Simulation summary

monoclinic (P21/c) ZrO2 with Y on 6.25% of the cation sites and compensating vacancies on 1.56% of the O sites (clamped to the polar phase's (001) plane at +3% biaxial strain, in its own lowest orientation, one quasi-random Zr30Y2O63 cell) was studied in r2SCAN+rVV10, where its mean BEC of Y equals 3.92 e, its mean BEC of Zr equals 5.25 e and its mean BEC of O equals -2.62 e.